DFT results

With ωB97M-V/C-PCM//B3LYP-D4, we obtain for the aqueous cleavage of the Si-O bond of SiF-O at a corner of the cube Si8O12, whose other corners bear H (a cluster model of SiO2) by acid hydrolysis with H3O⁺ (3 further explicit waters, etchant at 1 mol/L, associative path) (remark: this method missed its lab check; the change with temperature is unreliable; probably too high, as the hydronium must stay beside the bond) a log10 of the Eyring rate per bond in s⁻¹ (80 °C, 1 mol/L of etchant) of -5.2 and a log10 of the Eyring rate per bond in s⁻¹ (160 °C, 1 mol/L of etchant) of -3.8.

Calculations on the aqueous cleavage of the Hf-N bond of HfF3-NH2 (a cluster model of the oxidised surface of a nitride of Hf) by HF2⁻ (3 further explicit waters, etchant at 1 mol/L, a path on which the metal first binds the new group) with LC-ωPBE-D3(BJ)/SMD//B3LYP-D4 (remark: this method missed its lab check; the change with temperature is unreliable; the metal has fewer neighbors than in many solids, so may react far more easily than its film; the metal may hold too few waters; ωB97M-V's barriers on metals are below measured ones) yield a log10 of the Eyring rate per bond in s⁻¹ (80 °C, 1 mol/L of etchant) of 5.3.

Calculations on OH⁻-induced splitting of Si(OH)F2-GeH3 (SiGe model cluster) at its Si–Ge bond under aqueous conditions (3 additional explicit H₂O, etchant at 1 mol L⁻¹, associative reaction path) with ωB97M-V/C-PCM//B3LYP-D4 (remark: this method missed its lab check; the change with temperature is unreliable; ωB97M-V's barriers for Ge and SiGe are far above those from measured etch rates) yield a log10 of the Eyring rate per bond in s⁻¹ (80 °C, 1 mol/L of etchant) of 5.6.

Calculations on the aqueous cleavage of the Si-N bond of Si(OH)3-NHSiH3 (a cluster model of silicon nitride) by acid hydrolysis with H3O⁺ (2 further explicit waters, etchant at 1 mol/L, associative path) with r2SCAN-D4/SMD//B3LYP-D4 (remark: this method missed its lab check; the change with temperature is unreliable; ωB97M-V's Si-N barriers are far below those from measured etch rates) yield a log10 of the Eyring rate per bond in s⁻¹ (80 °C, 1 mol/L of etchant) of 6.8 and a log10 of the Eyring rate per bond in s⁻¹ (160 °C, 1 mol/L of etchant) of 6.2.

With LC-ωPBE-D3(BJ)/SMD//B3LYP-D4, we obtain for H3PO4-assisted hydrolysis of the Ge–Si bond in the SiGe cluster model GeH3-SiH3 in aqueous solution (3 more waters included explicitly, 1 mol dm⁻³ etchant, proceeds directly with no adduct) (remark: this method missed its lab check; the change with temperature is unreliable; ωB97M-V's barriers for Ge and SiGe are far above those from measured etch rates) a log10 of the Eyring rate per bond in s⁻¹ (80 °C, 1 mol/L of etchant) of -17.8 and a log10 of the Eyring rate per bond in s⁻¹ (160 °C, 1 mol/L of etchant) of -13.7.

Calculations on the aqueous cleavage of the Si-O bond of Si(OH)3-OTi(OH)3 (a cluster model of a silicate of Ti) by H3PO4 (3 further explicit waters, etchant at 1 mol/L, associative path) with ωB97M-V/C-PCM//B3LYP-D4 (remark: this method missed its lab check; the change with temperature is unreliable; the metal has fewer neighbors than in many solids, so may react far more easily than its film; the metal may hold too few waters; forms with a further bridge, which can be much lower, were left out) yield a log10 of the Eyring rate per bond in s⁻¹ (80 °C, 1 mol/L of etchant) of 3.2 and a log10 of the Eyring rate per bond in s⁻¹ (160 °C, 1 mol/L of etchant) of 4.0.

With r2SCAN-D4/SMD//B3LYP-D4, we obtain for the hydrolysis of the Si-Si bond in SiH(SiH3)2-SiH3 (a cluster model of silicon) in aqueous solution (no-adduct direct mechanism, +1 explicit H2O, neat water) (remark: this method missed its lab check; the change with temperature is unreliable; a structure keeps a stray imaginary mode) a log10 of the Eyring rate per bond in s⁻¹ (80 °C, in pure water) of -11.8 and a log10 of the Eyring rate per bond in s⁻¹ (160 °C, in pure water) of -8.5.

Calculations on aqueous H2O2 oxidation, with HF participating, of the Si–Ge bond in a cluster mimicking SiGe (SiH(GeH3)2-GeH3) (3 additional explicit water molecules, 1 M preassociated etchant, stepwise oxidation) with PBE0-D3(BJ)/SMD//B3LYP-D4 (remark: this method missed its lab check; the change with temperature is unreliable; ωB97M-V's barriers for Ge and SiGe are far above those from measured etch rates) yield a log10 of the Eyring rate per bond in s⁻¹ (80 °C, 1 mol/L of preassociated etchant) of -6.7.

With ωB97M-V/C-PCM//B3LYP-D4, we obtain for HCl-assisted H2O2 oxidation of the Si–H bond in Si(SiH3)F2-H in water (Si cluster model) (3 additional explicit water molecules, 1 M preassociated etchant, stepwise oxidation) (remark: this method missed its lab check; the change with temperature is unreliable) a log10 of the Eyring rate per bond in s⁻¹ (80 °C, 1 mol/L of preassociated etchant) of -4.8.

Calculations on neutral In–N bond hydrolysis in In(OH)2(H2O)–NHIn(OH)2(H2O) (InN cluster model) in water (+3 explicit H2O, pure H2O, hydrolysis) with LC-ωPBE-D3(BJ)/SMD//B3LYP-D4 (remark: this method missed its lab check; the change with temperature is unreliable; the metal has fewer neighbors than in many solids, so may react far more easily than its film; the metal may hold too few waters; ωB97M-V's barriers on metals are below measured ones; forms with a further bridge, which can be much lower, were left out) yield a log10 of the Eyring rate per bond in s⁻¹ (80 °C, in pure water) of 4.3 and a log10 of the Eyring rate per bond in s⁻¹ (160 °C, in pure water) of 5.7.

With LC-ωPBE-D3(BJ)/SMD//B3LYP-D4, we obtain for Si–N bond cleavage in water of the SiON model cluster Si(OSiH3)2(NH2)–NHSiH3 by HF2⁻ accompanied by NH4⁺ (1 M pre-complexed etchant, +3 explicit H2O, associative route) (remark: this method missed its lab check; the change with temperature is unreliable; probably overstates the barrier, as another protonated group would leave first; ωB97M-V's Si-N barriers are far below those from measured etch rates) a log10 of the Eyring rate per bond in s⁻¹ (80 °C, 1 mol/L of preassociated etchant) of 7.1.

With ωB97M-V/C-PCM//B3LYP-D4, we obtain for the attack of HF2⁻(aq) that breaks the In–O bond of In(OH)2(H2O)-OSi(OH)3 (a cluster representing indium silicate) (with 3 extra explicit water molecules and 1 M etchant, route where the new group first attaches to the metal) (remark: this method missed its lab check; the change with temperature is unreliable; the metal has fewer neighbors than in many solids, so may react far more easily than its film; the metal may hold too few waters; ωB97M-V's barriers on metals are below measured ones; forms with a further bridge, which can be much lower, were left out) a log10 of the Eyring rate per bond in s⁻¹ (80 °C, 1 mol/L of etchant) of 8.1.

With PBE0-D3(BJ)/SMD//B3LYP-D4, we obtain for the aqueous oxidation of the Ge-H bond of Ge(GeH3)3-H (a cluster model of germanium) by H2O2 with F⁻ (1 mol dm⁻³ preassociated etchant, 3 further water molecules treated explicitly, oxidation in one elementary step) (remark: this method missed its lab check; the change with temperature is unreliable; B3LYP-D4 and ωB97M-V disagree, so the saddle may be misplaced; ωB97M-V's barriers for Ge and SiGe are far above those from measured etch rates) a log10 of the Eyring rate per bond in s⁻¹ (80 °C, 1 mol/L of preassociated etchant) of -6.9.

With ωB97M-V/C-PCM//B3LYP-D4, we obtain for the aqueous cleavage of the Mo-O bond of MoO2(OH)-OMoO2OH (a cluster model of MoO3) by acid hydrolysis with H3O⁺ (4 further explicit waters, etchant at 1 mol/L, hydrolysis) (remark: this method missed its lab check; the change with temperature is unreliable; the metal has fewer neighbors than in many solids, so may react far more easily than its film; the metal may hold too few waters; ωB97M-V's barriers on metals are below measured ones; forms with a further bridge, which can be much lower, were left out) a log10 of the Eyring rate per bond in s⁻¹ (80 °C, 1 mol/L of etchant) of 7.6 and a log10 of the Eyring rate per bond in s⁻¹ (160 °C, 1 mol/L of etchant) of 6.5.

With PBE0-D3(BJ)/SMD//B3LYP-D4, we obtain for the aqueous cleavage of the Si-O bond of Si(CH3)(OH)2-OSiH3 (a cluster model of a low-k organosilicate) by acetic acid (3 additional explicit H₂O, etchant at 1 mol L⁻¹, associative reaction path) (remark: this method missed its lab check; the change with temperature is unreliable) a log10 of the Eyring rate per bond in s⁻¹ (80 °C, 1 mol/L of etchant) of -1.2.

Calculations on the aqueous cleavage of the Si-Si bond of Si(OH)3-SiH2PH2 (a cluster model of phosphorus-doped silicon) by HF2⁻ (3 further explicit waters, etchant at 1 mol/L, associative path) with r2SCAN-D4/SMD//B3LYP-D4 (remark: this method missed its lab check; the change with temperature is unreliable) yield a log10 of the Eyring rate per bond in s⁻¹ (80 °C, 1 mol/L of etchant) of 3.6.

With r2SCAN-D4/SMD//B3LYP-D4, we obtain for aqueous H2O2 oxidation, with NH3 participating, of the Si–Ge bond in a cluster mimicking SiGe (SiH(GeH3)(OH)-GeH3) (3 additional explicit water molecules, 1 M preassociated etchant, stepwise oxidation) (remark: this method missed its lab check; the change with temperature is unreliable; ωB97M-V's barriers for Ge and SiGe are far above those from measured etch rates) a log10 of the Eyring rate per bond in s⁻¹ (80 °C, 1 mol/L of preassociated etchant) of 6.8.

Calculations on the hydrolytic cleavage of Si-O in Si(OH)3-OH facilitated by H2SO4, in water (1 M pre-complexed etchant, +3 explicit H2O, associative route) with LC-ωPBE-D3(BJ)/SMD//B3LYP-D4 (remark: this method missed its lab check; the change with temperature is unreliable) yield a log10 of the Eyring rate per bond in s⁻¹ (80 °C, 1 mol/L of preassociated etchant) of 1.4 and a log10 of the Eyring rate per bond in s⁻¹ (160 °C, 1 mol/L of preassociated etchant) of 1.7.

Calculations on the aqueous cleavage of the Si-O bond of Si-OH at a corner of the cube Si8O12, whose other corners bear H (a cluster model of SiO2) by H3PO4 (3 further explicit waters, etchant at 1 mol/L, associative path) with PBE0-D3(BJ)/SMD//B3LYP-D4 (remark: this method missed its lab check; the change with temperature is unreliable; a structure keeps a stray imaginary mode; the vibrations don't confirm a saddle) yield a log10 of the Eyring rate per bond in s⁻¹ (80 °C, 1 mol/L of etchant) of -0.2 and a log10 of the Eyring rate per bond in s⁻¹ (160 °C, 1 mol/L of etchant) of 0.0.

With LC-ωPBE-D3(BJ)/SMD//B3LYP-D4, we obtain for the aqueous H2O2/F⁻ oxidation of the Si-C bond in Si(OH)2F-CH3 (a SiCOH low-k cluster model) (3 additional explicit water molecules, 1 M preassociated etchant, stepwise oxidation) (remark: this method missed its lab check; the change with temperature is unreliable) a log10 of the Eyring rate per bond in s⁻¹ (80 °C, 1 mol/L of preassociated etchant) of -13.6.

Calculations on the aqueous oxidation of the Si-Si bond of SiH(SiH3)F-SiH3 (a cluster model of silicon) by HO2⁻ (3 further explicit waters, etchant at 1 mol/L, multistep oxidation) with ωB97M-V/C-PCM//B3LYP-D4 (remark: this method missed its lab check; the change with temperature is unreliable; another of the molecules may react from a side branch more easily) yield a log10 of the Eyring rate per bond in s⁻¹ (80 °C, 1 mol/L of etchant) of 8.2.

With PBE0-D3(BJ)/SMD//B3LYP-D4, we obtain for Ge–Si oxidation by HO2⁻(aq) in SiGe modeled as the Ge(SiH3)(OH)F-SiH3 cluster (explicit solvation by 3 extra waters, 1 molar etchant, oxidation in more than one elementary step) (remark: this method missed its lab check; the change with temperature is unreliable; ωB97M-V's barriers for Ge and SiGe are far above those from measured etch rates) a log10 of the Eyring rate per bond in s⁻¹ (80 °C, 1 mol/L of etchant) of 7.2.

With PBE0-D3(BJ)/SMD//B3LYP-D4, we obtain for the cleavage of the Ti–O bond by HCl in water for the Ti(OH)2F-OTi(OH)3 cluster model of TiO2 (extra explicit H2O: 3, etchant: 1 mol/L, preassociated, pathway: metal binds incoming ligand first) (remark: this method missed its lab check; the change with temperature is unreliable; a lower path may exist; the metal has fewer neighbors than in many solids, so may react far more easily than its film; the metal may hold too few waters; ωB97M-V's barriers on metals are below measured ones; forms with a further bridge, which can be much lower, were left out) a log10 of the Eyring rate per bond in s⁻¹ (80 °C, 1 mol/L of preassociated etchant) of 6.0.

Calculations on NH3-assisted hydrolysis of the Si–Ge bond in the SiGe cluster model Si(OH)3-GeH3 in aqueous solution (3 additional explicit H₂O, etchant at 1 mol L⁻¹, associative reaction path) with r2SCAN-D4/SMD//B3LYP-D4 (remark: this method missed its lab check; the change with temperature is unreliable; ωB97M-V's barriers for Ge and SiGe are far above those from measured etch rates) yield a log10 of the Eyring rate per bond in s⁻¹ (80 °C, 1 mol/L of etchant) of 2.7.

Calculations on the aqueous cleavage of the Si-Si bond of SiH2(NH2)-SiH3 (a cluster model of silicon-rich nitride) by water (3 further explicit waters, in pure water, associative path) with ωB97M-V/C-PCM//B3LYP-D4 (remark: this method missed its lab check; the change with temperature is unreliable) yield a log10 of the Eyring rate per bond in s⁻¹ (80 °C, in pure water) of 0.2 and a log10 of the Eyring rate per bond in s⁻¹ (160 °C, in pure water) of 1.0.

Calculations on cleavage of the Si-C bond in SiF3-C2H5 by aqueous OH⁻, a cluster model for as-deposited and plasma-treated low-k dielectrics (3 additional explicit H₂O, etchant at 1 mol L⁻¹, associative reaction path) with r2SCAN-D4/SMD//B3LYP-D4 (remark: this method missed its lab check; the change with temperature is unreliable) yield a log10 of the Eyring rate per bond in s⁻¹ (80 °C, 1 mol/L of etchant) of -5.8.

With PBE0-D3(BJ)/SMD//B3LYP-D4, we obtain for the aqueous Si(OH)3-F + H2O reaction (Si-F cleavage) (extra explicit H2O: 2, medium: pure water, mechanism: associative) (remark: this method missed its lab check; the change with temperature is unreliable) a log10 of the Eyring rate per bond in s⁻¹ (80 °C, in pure water) of 0.2 and a log10 of the Eyring rate per bond in s⁻¹ (160 °C, in pure water) of 0.8.